We ran vdW-DF3-opt1 on a neutral Se vacancy (next to 1 Cd and 3 Hg) in Cd6HgS5Se2 (R3m) (42-atom cell, from the pure elements) (remark: doubtful: it includes the strain energy of another functional's geometry) and found that its defect formation energy is 1.50 eV. We ran mBEEF on neutral Al_Ag in Ag1 Al1 Co1 Ti1 (P4mm) (32-atom cell, from the pure elements) (remark: doubtful: it includes the strain energy of another functional's geometry) and found that its defect formation energy is -1.34 eV. We ran r²SCAN+rVV10 on Co2 Cu1 O4 (Fd-3m) and found that its electronic density of states near the Fermi level (within about 0.4 eV) is 0.550 states/eV per atom, its spin polarization near EF is -61.32 % and its maximum spin magnetic moment on a single atom is 0.441 Bohr magnetons. We ran LDA on Ru_Ta in alpha-SrTa2O6 (1 in 8) and found that its total spin moment ms of the cell is 3.001 Bohr magnetons and its maximum spin magnetic moment on a single atom is 1.812 Bohr magnetons.